r²SCAN run on amorphous InGaZnO4 with a low mass density of 5.24 g cm⁻³, Zn atom (bonded to 4 O; 3.89 Å from the defect) at interstitial H (charge -1; as a hydroxyl; nearest metals Zn at 2.5 Å, Ga at 2.7 Å, In at 2.9 Å, Ga at 3.3 Å and Ga at 3.6 Å) (remark: such values missed their lab check; a learned potential made the glass; metals trap two of the electrons, and in HSE06 such forms are almost never as stable as charge +1; includes a lasting rearrangement of the glass) finished: ⁶⁷Zn quadrupole coupling C_Q (eQV_zz/h) = -20.6 MHz, quadrupolar asymmetry = 0.64